DFT results

v2-sregTM predicts that Rh2Mg (Fd-3m) has a density of states within about 0.4 eV of the Fermi level of 0.983 states/eV per atom.

WC predicts that a neutral Al-on-Ru antisite (next to 8 Al, 1 Co and 5 Ru) in Ru2CoCu2Al5 (P4mm) (40-atom cell) has a density of states within about 0.4 eV of the Fermi level of 0.299 states/eV per atom, a spin polarisation near the Fermi level of 0.91 %, a net spin moment of the cell of 1.661 μB and a largest spin moment on one atom of 0.506 μB.

optB88-vdW predicts that NbW3S3Se5 (P3m1) has a density of states within about 0.4 eV of the Fermi level of 0.257 states/eV per atom.

GGA-PBEsol gives the point defect Y_Sc in InCuSc (P63/mmc) (1 out of 12) a density of states within about 0.4 eV of the Fermi level of 0.696 states/eV per atom.

GGA-PBEsol predicts that the neutral point defect Ca_Pt in NiPtCa2N (P4/mmm) (calculated in a cell of 30 atoms) has a density of states within about 0.4 eV of the Fermi level of 0.463 states/eV per atom.

r2SCAN meta-GGA gives a neutral Si-on-Fe antisite in MnFeSi2 (P4/mmm) (32-atom cell) (remark: doubtful: a missing or small moment may come from starting with too little spin, or none) a density of states within about 0.4 eV of the Fermi level of 0.580 states/eV per atom.

r2SCAN meta-GGA gives a neutral Zn vacancy in Mg4Rh5Zn (P4/mmm) (40-atom cell) a density of states within about 0.4 eV of the Fermi level of 0.793 states/eV per atom.

SOGGA11 predicts that HfV3Al2C2 (P3m1) has a density of states within about 0.4 eV of the Fermi level of 0.596 states/eV per atom.

LAK gives the neutral point defect Y_Mg in YMg3 (Pm-3m) (calculated in a cell of 32 atoms) a density of states within about 0.4 eV of the Fermi level of 0.672 states/eV per atom.

GGA-PBEsol gives the neutral point defect C_N (site 3 of 4) in Zr5Hf2C3N4 (Cm) (calculated in a cell of 42 atoms) a density of states within about 0.4 eV of the Fermi level of 0.228 states/eV per atom.

r2SCAN meta-GGA predicts that the point defect Zn_Al in Al2MnSi (P63/mmc) (1 out of 16) has a density of states within about 0.4 eV of the Fermi level of 0.479 states/eV per atom.

revTPSS predicts that In substituting for Ge in Fe3Sn2Ge (P6/mmm) (1 in 6) (remark: not the ground state) has a density of states within about 0.4 eV of the Fermi level of 0.681 states/eV per atom, a spin polarisation near the Fermi level of -17.63 % and a largest spin moment on one atom of 2.236 μB.

HSEsol predicts that Al2In3N4As (Cm) has a density of states within about 0.4 eV of the Fermi level of 0.050 states/eV per atom.

WC gives Nb4Mo5 (I4/mmm) a density of states within about 0.4 eV of the Fermi level of 0.609 states/eV per atom.

DFT-LDA gives Mo2V3NbSi4 (Amm2) a density of states within about 0.4 eV of the Fermi level of 0.806 states/eV per atom.

BEEF-vdW predicts that AlGa2InAs4 (C2/m) (remark: doubtful) has a density of states within about 0.4 eV of the Fermi level of 0.392 states/eV per atom.

DFT-LDA predicts that the neutral point defect Pt_P in PtK4P2 (R-3m) (calculated in a cell of 28 atoms) has a density of states within about 0.4 eV of the Fermi level of 0.704 states/eV per atom.

vdW-DF-cx+SOC predicts that L10 PtNi has a density of states within about 0.4 eV of the Fermi level of 1.547 states/eV per atom and a largest orbital moment on one atom, in size of 0.063 μB.

r2SCAN meta-GGA predicts that In substituting for Mo in MoIr3 (P63/mmc) (1 in 6) has a density of states within about 0.4 eV of the Fermi level of 0.496 states/eV per atom.

optB86b-vdW predicts that the neutral point defect Ge_Ru in Ru2GeSi (Fm-3m) (calculated in a cell of 32 atoms) has a density of states within about 0.4 eV of the Fermi level of 0.311 states/eV per atom.

HSE12s predicts that the point defect Zr_Sc (11-fold site) in RuSc6P2 (P31m) (1 out of 18) has a density of states within about 0.4 eV of the Fermi level of 0.603 states/eV per atom.

GGA-PBEsol predicts that Ru2CaSrGe2 (P4mm) has a density of states within about 0.4 eV of the Fermi level of 0.462 states/eV per atom.

GGA-PBEsol gives the point defect Zn_Ni in NiMnN2 (I-42d) (1 out of 8) a density of states within about 0.4 eV of the Fermi level of 0.677 states/eV per atom.

GGA-PBEsol gives anti-rutile dititanium nitride a density of states within about 0.4 eV of the Fermi level of 0.503 states/eV per atom.